With r2SCAN molecular dynamics, we obtain for the recoil ejection of H from the surface of clean Mo(110) surface after addition of 21.5 H/nm² (2.728 eV primary knock-on atom H in the topmost position, 2 H–Mo bonds to the slab, directed along the normal toward vacuum, 0.84 nm² cell, 0 K, one simulation) a maximum restoring force on the H atom of 2.08 eV/Å, a height gained by the hydrogen atom at the force maximum of 0.80 Å, a θ_exit (from the surface normal, as the H comes clear) of 20 °, a tangential kinetic energy of the hydrogen atom as it breaks free of the surface of 0.02 eV, a kinetic energy Ek of the slab as the hydrogen atom comes free of the surface of 0.10 eV and a maximum substrate atom displacement at the moment of H escape of 0.35 Å.